At the PBEsol level, the (100) surface of orthorhombic CsCuO [Cmcm] (8.9 Å thick) shows a surface energy of 0.2 J/m². At the SevenNet-0 (machine-learned potential) level, the (11-20) surface of trigonal AlBN2 [P3m1] (5.7 Å thick) shows a surface energy of 0.5 J/m². At the r2SCAN level, the (11-20) surface of trigonal SrCdSnH2 [P3m1] (9.5 Å thick) shows a surface energy of 0.5 J/m². According to PBEsol, the (010) surface of PdNiSi2 [Pmn21] (5.4 Å film) has a surface energy of 1.9 J/m². According to PBE, the (100) surface of orthorhombic ordered Hf0.5Ti0.5O2 [Pmma] (3.9 Å thick) has a surface energy of 0.7 J/m². At the RPBE level, the (010) surface of NbVO5 [Cm] (7.5 Å film) (remark: doubtful: it includes the strain energy of another functional's geometry) shows a surface energy of 0.3 J/m². According to PBEsol, the (11-20) surface of Hg2Zn3S5 [R3m] (7.8 Å film) has a surface energy of 0.3 J/m². According to LDA, the (100) surface of SiO2 [I41/amd] (3.5 Å film) (remark: doubtful: it includes the strain energy of another functional's geometry) has a surface energy of 1.3 J/m². In the lab, SiO2 (amorphous, fused silica) shows a mean surface energy of 0.3 J/m² (approximate, solid-vapour). According to MACE-MPA-0 (machine-learned potential), the (110) surface of GeSiO4 [I41md] (6.5 Å film) has a surface energy of 0.9 J/m². At the PBE level, the (010) surface of Ta2NbCN2 [Amm2] (9.2 Å film) shows a surface energy of 3.1 J/m². According to PET-MAD-S 1.6 (machine-learned potential), the (100) surface of FeB-type HfSi [Pnma] (6.8 Å film) has a surface energy of 2.8 J/m². According to PBE, the (110) surface of orthorhombic Cs2Au2Br3Cl3 [Fmm2] (4.0 Å thick) has a surface energy of 0.1 J/m². According to WC, the (110) surface of InSb (11.7 Å thick) (remark: doubtful: it includes the strain energy of another functional's geometry) has a surface energy of 0.4 J/m². According to PBEsol, the (010) surface of FeB-type TiSi (3.6 Å thick) (remark: doubtful: it includes the strain energy of another functional's geometry) has a surface energy of 2.2 J/m². At the r2SCAN level, the (11-20) surface of rhombohedral In2GaAl2P5 [R3m] (6.0 Å thick) shows a surface energy of 0.9 J/m². At the PBEsol level, the (11-20) surface of rhombohedral InGaPSb [R3m] (4.3 Å thick) (remark: doubtful: it includes the strain energy of another functional's geometry) shows a surface energy of 0.4 J/m².